Calculated properties

1. alpha-Al2O3, O interstitial, charge -1, spin 1/2, about C2 symmetry, nucleus: Al with 6 O at 1.86 to 1.99 Å, 2.78 Å from the atom with the most spin, mean of 2 alike: HSE06 (remark: this charge is never the stable one; the isotropic part lacks core polarization) aluminum-27 A-tensor principal value closest to zero 0.49 MHz, principal ²⁷Al hyperfine coupling of second-largest magnitude -1.05 MHz, principal ²⁷Al hyperfine coupling of largest magnitude -1.20 MHz
2. CO⁺ + AlF3 + 2e⁻ fragmentation channel of gas-phase AlF3(CO) under electron impact: PBE0-D3(BJ)//ωB97X-D3(BJ) (remark: not checked against measurements) thermochemical onset at 0 K 14.62 eV
3. amorphous Ga-Zn oxide (Ga:Zn = 5:1), Ga atom (bonded to 4 O; 3.52 Å from the defect) at an O vacancy holding one H (charge +1; as H on metal; the missing O was bonded to 3 Ga; nearest metals Ga at 1.8 Å, Ga at 2.2 Å, Ga at 2.4 Å, Ga at 3.3 Å and Ga at 3.5 Å): r²SCAN (remark: such values missed their lab check; a learned potential made the glass) C_Q(⁷¹Ga) 12.0 MHz, electric field gradient asymmetry parameter 0.42
4. interstitial Al atom in normal-density a-SiO2 generated by bond switching, charge 0, mean over cells: PBEsol on r²SCAN geometries (remark: not checked against measurements; the glass is a bond-switching model) migration barrier over 10 Å from the lowest-energy site 2.32 eV
5. single gas-phase pair of neutral In and Ba atoms, lowest electronic state found, spin-unrestricted: scalar-relativistic ωB97M-V (remark: unlike r2SCAN's) net number of unpaired electrons at 0.6 Å 3, net number of unpaired electrons at 0.9 Å 3
6. 3-atom Al cluster on α-cristobalite SiO2(101) with 4.9 F per 100 Å², lowest form found, unreacted with the surface: r²SCAN+rVV10 (remark: this method missed its lab check; rests on an intact structure that is metastable against reacting with the surface) cluster binding energy per atom vs. separated adatoms on the surface (positive = bound) 1.27 eV, energy to remove one atom from the cluster as an isolated adatom 2.36 eV, energy per atom above the bulk-metal reference 2.23 eV, cluster binding energy per atom with respect to atoms in vacuum (> 0 if bound) 1.51 eV
7. CH2CHNH adsorbed on Al/Ni-terminated NiAl(110): r²SCAN+rVV10//rev-vdW-DF2 (remark: the same calculation in rev-vdW-DF2 missed its lab check) ΔEf (vs. CH4(g), NH3(g), H2(g)) 2.18 eV
8. free-standing (-111) slab of monoclinic (P21/c) Hf0.5Zr0.5O2 with 6 cation layers, Hf and Zr in alternate planes, bare, doped with 1 Ti for Hf per 44 Å² cell, dopants in the second cation layer: PBEsol on r²SCAN+rVV10 geometries (remark: not checked against measurements) dissolution energy of rutile TiO2 with displaced host cations forming monoclinic HfO2 0.323 eV per Ti, doping-induced change in the vacuum level difference (dopant-side surface minus opposite surface) 0.06 eV
9. vapor-phase ligand metathesis of MoCl5 with SiH2Cl2 giving MoHCl4 and SiHCl3: transition-state theory with Eckart tunneling on PBE0-D3(BJ)//ωB97X-D3(BJ) (ωB97X-V for some structures) (remark: not checked against measurements) log10 of the high-pressure-limit rate constant (cm³ molecule⁻¹ s⁻¹) at 100 °C -20.7, log10 of the high-pressure-limit rate constant (cm³ molecule⁻¹ s⁻¹) at 200 °C -19.6, log10 of the high-pressure-limit rate constant (cm³ molecule⁻¹ s⁻¹) at 300 °C -18.9, log10 of the high-pressure-limit rate constant (cm³ molecule⁻¹ s⁻¹) at 400 °C -18.3
10. single gas-phase pair of neutral Na and Mg atoms, lowest electronic state found, relative to the separate atoms: scalar-relativistic PBE0 (remark: not checked against measurements) energy relative to the separated atoms at R = 0.8 Å 94.23 eV, energy relative to the separated atoms at R = 0.9 Å 57.53 eV, energy relative to the separated atoms at R = 1 Å 36.22 eV, energy relative to the separated atoms at R = 1.1 Å 23.73 eV, energy relative to the separated atoms at R = 1.2 Å 16.26 eV, energy relative to the separated atoms at R = 1.3 Å 11.67 eV
11. OH⁻ formation by electron attachment to gas-phase H2O with loss of a neutral hydrogen atom: PBE0-D3(BJ)//ωB97X-D3(BJ) (remark: not checked against measurements) thermochemical onset at 0 K 3.29 eV
12. 4H-SiC:Bi (P63mc, [Bi] = 1.3×10²¹ cm⁻³, 2.78% of Si sites), periodic array of neutral dopants, site beside 4 C (quasi-cubic), at the undoped r2SCAN lattice, site symmetry 3m, no spin-orbit coupling: TASK on r²SCAN geometries (remark: not checked against measurements; another form is close in energy, and other methods may prefer it; its carriers are neither clearly free nor bound) VBM energy of the doped crystal relative to the pristine VBM, after alignment at the host cores -0.012 eV, Bloch character retained by the valence band edge 94 %, atom-projected weight of Bi at the valence band edge EV 2.0 %, conduction-band shift ΔEc relative to the undoped crystal, aligned at the host cores -0.149 eV, spectral weight retained by the conduction band edge 91 %, Bi character at the bottom of the conduction band 16 %
13. gaseous TiCpMe⁺, doublet, cation of: (cyclopentadienyl)(methyl)titanium: ωB97X-D3(BJ) shortest distance from the central titanium atom to a ligand carbon atom 2.040 Å, max. central atom-ligand distance d(Ti-C) 2.339 Å, C–Ti–Cp(centroid) angle 176 °
14. an isolated pair of neutral Tc and Cd atoms, lowest electronic state found, spin-unrestricted: scalar-relativistic r²SCAN net number of unpaired electrons at 0.8 Å 3, net number of unpaired electrons at 0.9 Å 3, net number of unpaired electrons at 1 Å 3, net number of unpaired electrons at 1.1 Å 3, net number of unpaired electrons at 1.2 Å 3, net number of unpaired electrons at 1.3 Å 3
15. amorphous In-Zn-O with In:Zn = 1:5, In atom (bonded to 5 O; 3.78 Å from the defect) at an O vacancy (charge 0; the missing O was bonded to 4 Zn; nearest metals Zn at 1.7 Å, Zn at 1.9 Å, Zn at 2.1 Å, Zn at 2.8 Å and Zn at 2.9 Å): LAK on r²SCAN geometries (remark: such values missed their lab check, which had only other elements; a learned potential made the glass; it may ionize in a larger cell) ¹¹⁵In nuclear quadrupole coupling constant (C_Q) -142 MHz
16. WF5⁻ formation from gaseous W(CF3)F5 by electron-induced dipolar dissociation with loss of CF3⁺: ωB97M-V//ωB97X-D3(BJ) (remark: not checked against measurements) thermochemical onset at 0 K 8.27 eV